{"compound": "Y6BiP2Te3", "space_group": "C2/m", "method": "r²SCAN+rVV10", "mean Bader effective charge Q_B of Y [e]": 1.72, "mean Bader effective charge Q_B of Bi [e]": -1.71, "mean Bader effective charge Q_B of P [e]": -2.15, "mean Bader effective charge Q_B of Te [e]": -1.44}
{"compound": "Cm3NbO7", "space_group": "Cmcm, no. 63", "method": "DFT (r2SCAN)", "energy separation to the next valence band of the same spin [eV]": 0.00}
{"compound": "BiHf8", "space_group": "I4/mmm, no. 139", "method": "DFT (r2SCAN)", "resistivity × MFP, worst axis [×10⁻¹⁶ Ω m²]": 20.2}
{"compound": "PdCuZn6", "space_group": "R-3m", "method": "DFT (r2SCAN)", "reflectivity at 450 nm [%]": 60, "reflectivity at 550 nm [%]": 59, "reflectivity at 633 nm [%]": 55, "reflectivity at 650 nm [%]": 54}
{"compound": "AgTi2S4", "space_group": "Fd-3m", "method": "DFT (r2SCAN)", "11 component of the elastic stiffness tensor in Voigt notation [GPa]": 110, "12 component of the elastic stiffness tensor in Voigt notation [GPa]": 75.7, "44 component of the elastic stiffness tensor in Voigt notation [GPa]": 32.6}
{"compound": "F13Mo2Na5", "space_group": "C2/m, no. 12", "method": "hybrid DFT (HSE06)", "max abs(m) in Mo atomic spheres [μ_B]": 1.16}
{"compound": "PtGaO4", "space_group": "I41md", "method": "DFT (r2SCAN)", "shear elastic modulus [GPa]": 91.5, "elastic modulus [GPa]": 243, "Poisson's ratio ν": 0.33, "density ρ [g/cc]": 8.74, "B [GPa]": 231, "elastic anisotropy index Aᵁ": 2.5}
{"compound": "CsCl-type LaAg", "space_group": "Pm-3m", "method": "DFT (r2SCAN)", "mean Bader effective charge Q_B of La [e]": 1.32, "mean Bader effective charge Q_B of Ag [e]": -1.32}
{"compound": "Pa3N4Se", "space_group": "P4/mmm", "method": "DFT (r2SCAN)", "6d orbital population per Pa atom (occupied states)": 1.8, "centroid of the occupied Pa 6d PDOS (E_F = 0) [eV]": -4.61, "5f orbital population per Pa atom (occupied states)": 1.6, "centroid of the occupied Pa 5f PDOS (E_F = 0) [eV]": -2.95, "2p orbital population per N atom (occupied states)": 3.7, "centroid of the occupied N 2p PDOS (E_F = 0) [eV]": -3.96}
{"compound": "AgBi3O10P2", "space_group": "P1, no. 1", "method": "DFT (r2SCAN)", "energy separation ΔE to the next valence band [eV]": 0.60}
{"compound": "YAg2CuF8", "space_group": "P-1", "method": "r²SCAN+U", "plasma frequency ω_p [eV]": 0.63, "root-mean-square Fermi velocity [×10⁵ m/s]": 0.84, "resistivity–mean free path product (ρλ) [×10⁻¹⁶ Ω m²]": 112, "minimum plasma energy ħω_p [eV]": 0.34, "largest principal value of ω_p [eV]": 0.88, "product of bulk resistivity and mean free path (ρ_0λ) along the optimal axis [×10⁻¹⁶ Ω m²]": 60.4}
{"compound": "BaCo2Ga3Al6", "space_group": "P6/mmm", "method": "DFT (r2SCAN)", "incompressibility [GPa]": 90}
{"compound": "Cl6CsScSn", "space_group": "P312, no. 149", "method": "r²SCAN+rVV10", "convex hull distance ΔE_hull [meV atom⁻¹]": 60, "E_coh [eV per atom]": 3.85, "density ρ [g/cc]": 2.70, "formation energy with SOC [eV per atom]": -2.035}
{"compound": "Mn4NbSc", "space_group": "R3m, no. 160", "method": "DFT (r2SCAN)", "imaginary part of the interband dielectric function at 0.5 eV": 45, "imaginary part of the interband dielectric function at 0.75 eV": 31, "imaginary part of the interband dielectric function at 1 eV": 33, "imaginary part of the interband dielectric function at 1.25 eV": 32, "imaginary part of the interband dielectric function at 1.5 eV": 28, "imaginary part of the interband dielectric function at 2 eV": 24}
{"compound": "Mn4CoRu", "space_group": "Cmmm", "method": "DFT (r2SCAN)", "reflectivity at 450 nm [%]": 60, "reflectivity at 550 nm [%]": 58, "reflectivity at 633 nm [%]": 60, "reflectivity at 650 nm [%]": 60}
{"compound": "SrMg2Zn2Sn2", "space_group": "R-3m", "method": "DFT (r2SCAN)", "remark": "metallic, and in good metals electrons carry most of the heat", "bulk-to-shear modulus ratio": 1.88, "longitudinal sound velocity [km/s]": 3.84, "v_t [km/s]": 2.14, "Debye-averaged speed of sound [km/s]": 2.38, "characteristic Debye temperature Θ [K]": 247, "lower limit of lattice thermal conductivity [W/m·K]": 0.55}